Computed values

harmonic transition-state theory on rev-vdW-DF2 gives the reaction MoO2I* → MoOI* + O* on Mo/Si-terminated tetragonal MoSi2(110) (remark: this method missed its lab check on barriers) a log10 k_f(200 °C) in s⁻¹ of 7.5, a log10 k_f(300 °C) in s⁻¹ of 8.3, a log10 k_f(400 °C) in s⁻¹ of 8.9 and a log₁₀(k_−1/s⁻¹), reverse step, per site with θ = 1 for each reacting adsorbate, T = 300 °C of 7.9.
harmonic transition-state theory on rev-vdW-DF2 predicts that the reaction vtms* → Si(CH3)2(CHCH2)* + CH3* on Al/Cu-terminated θ-CuAl2(101) (vtms: vinyltrimethylsilane, SiC5H12) (remark: this method missed its lab check on barriers) has a log10 k_f(200 °C) in s⁻¹ of -2.0, a log10 k_f(300 °C) in s⁻¹ of 0.6, a log10 k_f(400 °C) in s⁻¹ of 2.5, a log₁₀(k_−1/s⁻¹), reverse step, per site with θ = 1 for each reacting adsorbate, T = 300 °C of 1.9 and a log10 of the reactive sticking coefficient at 300 °C of -9.8.
harmonic transition-state theory on RPBE//rev-vdW-DF2 predicts that breakdown of CH3OH* into CH3* and OH* on an Ru(0001) surface carrying a preadsorbed Cl layer of 5.9 atoms per nm² (cell cross-section 1.02 nm^2) has a log10 k_f(200 °C) in s⁻¹ of -9.2, a log10 k_f(300 °C) in s⁻¹ of -5.3, a log10 k_f(400 °C) in s⁻¹ of -2.5, a log₁₀(k_−1/s⁻¹), reverse step, per site with θ = 1 for each reacting adsorbate, T = 300 °C of -5.2 and a log10 of the reactive sticking coefficient at 300 °C, neglecting site blocking by the layer of -21.3.
harmonic transition-state theory on rev-vdW-DF2 gives MoO2Br2(ads) → MoO2Br(ads) + Br(ads) on Mo(110) at an Al precoverage of 14.3 nm⁻² (cell cross-section 1.12 nm^2) (remark: this method missed its lab check on clean surfaces' barriers; an adsorbed state may be short-lived; it may split as it lands; may be too fast, as any rise to the separated fragments isn't counted) a log10 k_f(200 °C) in s⁻¹ of 10.7, a log10 k_f(300 °C) in s⁻¹ of 11.0 and a log10 k_f(400 °C) in s⁻¹ of 11.3.
harmonic transition-state theory on optB88-vdW//rev-vdW-DF2 predicts that the reaction chd* → cyclo[CH2CHCHCHCHCH]* + H* on Rh(111) precovered with 1.9 acac per nm² (1.57 nm² cell, acac: acetylacetonate, chd: 1,3-cyclohexadiene) (remark: the same calculation in rev-vdW-DF2 missed its lab check on clean surfaces' barriers; may be too fast, as any rise to the separated fragments isn't counted) has a log10 k_f(200 °C) in s⁻¹ of 9.5, a log10 k_f(300 °C) in s⁻¹ of 10.1 and a log10 k_f(400 °C) in s⁻¹ of 10.6.
harmonic transition-state theory on rev-vdW-DF2 gives CoCl2(ads) → CoCl(ads) + Cl(ads) over Cl-precovered (8.5 per nm²) Co/Si-terminated CoSi(100) (cell cross-section 1.17 nm^2) (remark: this method missed its lab check on clean surfaces' barriers; the surface itself rearranges; the layer rearranges into a higher form than its reference, and a lower one may exist; an adsorbed state may be short-lived; the barrier may be too high, as the path starts above the reactants' lowest state; only an estimate, as no saddle converged) a log10 k_f(200 °C) in s⁻¹ of 1.9, a log10 k_f(300 °C) in s⁻¹ of 3.7 and a log10 k_f(400 °C) in s⁻¹ of 5.0.
harmonic transition-state theory on RPBE//rev-vdW-DF2 predicts that the reaction SiH2Cl2* → SiHCl2* + H* on Si-terminated CoSi2(111) precovered with 1.8 PF3 per nm² (1.12 nm² cell) (remark: the reactant is unbound in this method, so this means little) has a log10 k_f(200 °C) in s⁻¹ of 5.8, a log10 k_f(300 °C) in s⁻¹ of 6.9 and a log10 k_f(400 °C) in s⁻¹ of 7.7.
harmonic transition-state theory on optB88-vdW//rev-vdW-DF2 predicts that NiCl2* → NiCl* + Cl* on the Ni-terminated (100) surface of δ-Ni2Si (b < a < c setting) with 3.8 N(CH3)2/nm² preadsorbed (cell cross-section 1.05 nm^2) (remark: the same calculation in rev-vdW-DF2 missed its lab check on clean surfaces' barriers; the surface itself rearranges; the layer rearranges into a higher form than its reference, and a lower one may exist) has a log10 k_f(200 °C) in s⁻¹ of 12.0, a log10 k_f(300 °C) in s⁻¹ of 12.2, a log10 k_f(400 °C) in s⁻¹ of 12.3 and a log10 of the reactive sticking coefficient at 300 °C, neglecting site blocking by the layer of 0.0.
harmonic transition-state theory on rev-vdW-DF2 gives Cl transfer from adsorbed SiH3Cl to the surface, leaving adsorbed SiH3, on Si-terminated C54-TiSi2(111) already bearing 3.7 N(CH3)2 per square nanometer (cell cross-section 1.36 nm^2) (remark: this method missed its lab check on clean surfaces' barriers; an adsorbed state may be short-lived; it may split as it lands; the layer rearranges into a higher form than its reference, and a lower one may exist) a log10 k_f(200 °C) in s⁻¹ of 3.1, a log10 k_f(300 °C) in s⁻¹ of 4.4 and a log10 k_f(400 °C) in s⁻¹ of 5.3.
harmonic transition-state theory on RPBE//rev-vdW-DF2 predicts that the reaction AlH2I* → AlHI* + H* on Al-terminated Ni2Al3(10-11) has a log10 k_f(200 °C) in s⁻¹ of 9.5, a log10 k_f(300 °C) in s⁻¹ of 10.0, a log10 k_f(400 °C) in s⁻¹ of 10.5, a log₁₀(k_−1/s⁻¹), reverse step, per site with θ = 1 for each reacting adsorbate, T = 300 °C of 8.6 and a log10 of the reactive sticking coefficient at 300 °C of 0.0.
harmonic transition-state theory on optB88-vdW//rev-vdW-DF2 predicts that the HfSi(210) surface reaction CH3OH* → CH2OH* + H* (Si-terminated slab, cell edges b < c < a) (remark: the same calculation in rev-vdW-DF2 missed its lab check on barriers) has a log10 k_f(200 °C) in s⁻¹ of -1.5, a log10 k_f(300 °C) in s⁻¹ of 0.8, a log10 k_f(400 °C) in s⁻¹ of 2.5, a log₁₀(k_−1/s⁻¹), reverse step, per site with θ = 1 for each reacting adsorbate, T = 300 °C of 7.4 and a log10 of the reactive sticking coefficient at 300 °C of -5.3.
harmonic transition-state theory on r2SCAN+rVV10//rev-vdW-DF2 predicts that decomposition of Pt(CO)* to Pt* + CO* on Si-terminated PtSi(011), axes b < a < c, pre-dosed with 15.8 Si per nm² (cell cross-section 1.58 nm^2) (remark: the same calculation in rev-vdW-DF2 missed its lab check on clean surfaces' barriers; the surface itself rearranges; the search may have missed a lower arrangement of the layer) has a log10 k_f(200 °C) in s⁻¹ of -1.8, a log10 k_f(300 °C) in s⁻¹ of 1.0, a log10 k_f(400 °C) in s⁻¹ of 2.9 and a log₁₀(k_−1/s⁻¹), reverse step, per site with θ = 1 for each reacting adsorbate, T = 300 °C of 6.6.
harmonic transition-state theory on rev-vdW-DF2 gives the reaction RhCl3* + H* → RhCl2* + HCl* on Al/Rh-terminated RhAl(110) precovered with 11.9 H per nm² (cell cross-section 1.01 nm^2) (remark: this method missed its lab check on clean surfaces' barriers; it may split as it lands; the layer rearranges into a higher form than its reference, and a lower one may exist; may be too fast, as any rise to the separated fragments isn't counted) a lg(k_f/s⁻¹) at 200 °C, site-normalised, unit coverages of -4.2, a lg(k_f/s⁻¹) at 300 °C, site-normalised, unit coverages of -1.1 and a lg(k_f/s⁻¹) at 400 °C, site-normalised, unit coverages of 1.1.
harmonic transition-state theory on r2SCAN+rVV10//rev-vdW-DF2 gives the AlH3I* → AlH2I* + H* step on the (001) face of Al/Cu-terminated η2-CuAl, indexed with b < c < a (remark: the same calculation in rev-vdW-DF2 missed its lab check on barriers) a log10 k_f(200 °C) in s⁻¹ of 7.4, a log10 k_f(300 °C) in s⁻¹ of 8.5, a log10 k_f(400 °C) in s⁻¹ of 9.2 and a log₁₀(k_−1/s⁻¹), reverse step, per site with θ = 1 for each reacting adsorbate, T = 300 °C of 10.8.
harmonic transition-state theory on r2SCAN+rVV10//rev-vdW-DF2 gives the reaction NiCp(NO)* → Ni(cyclo[CCHCHCHCH])(NO)* + H* on Ni/Si-terminated NiSi(111) precovered with 5.2 CH3 per nm² (cell cross-section 1.16 nm^2) (remark: the same calculation in rev-vdW-DF2 missed its lab check on clean surfaces' barriers; the layer rearranges into a higher form than its reference, and a lower one may exist; an adsorbed state may be short-lived; the barrier may be too high, as the path starts above the reactants' lowest state; may be too fast, as any rise to the separated fragments isn't counted) a log10 k_f(200 °C) in s⁻¹ of -5.4, a log10 k_f(300 °C) in s⁻¹ of -2.2 and a log10 k_f(400 °C) in s⁻¹ of 0.0.
harmonic transition-state theory on RPBE//rev-vdW-DF2 predicts that the reaction Ti(cyclo[CCHCHCHCH])(CH3)2(Cp)* → Ti(CH3)2(Cp)* + cyclo[CCHCHCHCH]* on Si/Ti-terminated Ti5Si3(0001) (remark: the program warned about an electronic state; an adsorbate's ring lies on the surface, and has nearly left its metal) has a log10 k_f(200 °C) in s⁻¹ of 1.1, a log10 k_f(300 °C) in s⁻¹ of 3.2 and a log10 k_f(400 °C) in s⁻¹ of 4.7.
harmonic transition-state theory on rev-vdW-DF2 predicts that the reaction Ru(Me-amd)2(CO)2* → Ru(Me-amd)(CO)2* + Me-amd* on Al-terminated RuAl(100) precovered with 1.9 CH3CH(CH2)CH3 per nm² (1.61 nm² cell, Me-amd: N,N'-dimethylacetamidinate) (remark: this method missed its lab check on clean surfaces' barriers; the barrier may be far too high, as the path may not begin at the reactant's lowest pose; DFT didn't follow the whole path; may be too fast, as any rise to the separated fragments isn't counted) has a log10 k_f(200 °C) in s⁻¹ of 2.3, a log10 k_f(300 °C) in s⁻¹ of 4.1, a log10 k_f(400 °C) in s⁻¹ of 5.3 and a log10 of the reactive sticking coefficient at 300 °C, neglecting site blocking by the layer of 0.0.
harmonic transition-state theory on optB88-vdW//rev-vdW-DF2 predicts that AlFI2_ads → AlI2_ads + F_ads on aluminum-terminated NiAl(100) (remark: the same calculation in rev-vdW-DF2 missed its lab check on barriers) has a log10 k_f(200 °C) in s⁻¹ of 8.1, a log10 k_f(300 °C) in s⁻¹ of 8.9, a log10 k_f(400 °C) in s⁻¹ of 9.4 and a log10 of the reactive sticking coefficient at 300 °C of 0.0.
harmonic transition-state theory on r2SCAN+rVV10//rev-vdW-DF2 predicts that CH3C(C)O* → CH3CO* + C* on Pt(111) (remark: the same calculation in rev-vdW-DF2 missed its lab check on barriers) has a log10 k_f(200 °C) in s⁻¹ of 2.6, a log10 k_f(300 °C) in s⁻¹ of 4.4, a log10 k_f(400 °C) in s⁻¹ of 5.6 and a log₁₀(k_−1/s⁻¹), reverse step, per site with θ = 1 for each reacting adsorbate, T = 300 °C of 2.7.
harmonic transition-state theory on optB88-vdW//rev-vdW-DF2 gives the reaction SiHI2* → SiI2* + H* on Si-terminated Mo3Si(110) precovered with 5.9 O per nm² (1.35 nm² cell) (remark: the same calculation in rev-vdW-DF2 missed its lab check on clean surfaces' barriers; the layer rearranges into a higher form than its reference, and a lower one may exist) a log10 k_f(200 °C) in s⁻¹ of 2.5, a log10 k_f(300 °C) in s⁻¹ of 4.4 and a log10 k_f(400 °C) in s⁻¹ of 5.7.
harmonic transition-state theory on optB88-vdW//rev-vdW-DF2 predicts that the reaction Ta(CO)2* → Ta(CO)* + CO* on N-terminated ε-TaN(10-11) (remark: the same calculation in rev-vdW-DF2 missed its lab check on barriers) has a log10 k_f(200 °C) in s⁻¹ of 4.1, a log10 k_f(300 °C) in s⁻¹ of 5.7 and a log10 k_f(400 °C) in s⁻¹ of 6.9.
harmonic transition-state theory on r2SCAN+rVV10//rev-vdW-DF2 gives the reaction Hf(NH2)CpCl* → HfCpCl* + NH2* on Hf/N-terminated HfN(100) (remark: the same calculation in rev-vdW-DF2 missed its lab check on barriers) a log10 k_f(200 °C) in s⁻¹ of 2.2, a log10 k_f(300 °C) in s⁻¹ of 4.1, a log10 k_f(400 °C) in s⁻¹ of 5.3 and a log₁₀(k_−1/s⁻¹), reverse step, per site with θ = 1 for each reacting adsorbate, T = 300 °C of 8.9.
harmonic transition-state theory on rev-vdW-DF2 gives Al(CH3)Cl_ad → AlCl_ad + CH3_ad on C-precovered Al3Ta(110) (Al-term., 9.3 C_ad/nm²) (cell cross-section 1.4 nm^2) (remark: this method missed its lab check on clean surfaces' barriers; the surface itself rearranges; the layer rearranges into a higher form than its reference, and a lower one may exist; an adsorbed state may be short-lived; the layer has a lower arrangement that the search missed; the search may have missed a lower arrangement of the layer; may include a further rebuilding of the surface; only an estimate, as no saddle converged; may be too fast, as any rise to the separated fragments isn't counted) a log10 k_f(200 °C) in s⁻¹ of 10.5, a log10 k_f(300 °C) in s⁻¹ of 10.9 and a log10 k_f(400 °C) in s⁻¹ of 11.1.
harmonic transition-state theory on r2SCAN+rVV10//rev-vdW-DF2 predicts that the bimolecular surface reaction of WCl5 and Si(CH3)3 adsorbates to WCl4 and SiCl(CH3)3 adsorbates on the (110) face of tungsten (remark: the same calculation in rev-vdW-DF2 missed its lab check on barriers; only an estimate, as no saddle converged) has a lg(k_f/s⁻¹) at 200 °C, site-normalised, unit coverages of -14.4, a lg(k_f/s⁻¹) at 300 °C, site-normalised, unit coverages of -9.1, a lg(k_f/s⁻¹) at 400 °C, site-normalised, unit coverages of -5.3 and a log₁₀(k_−1/s⁻¹), reverse step, per site with θ = 1 for each reacting adsorbate, T = 300 °C of -2.9.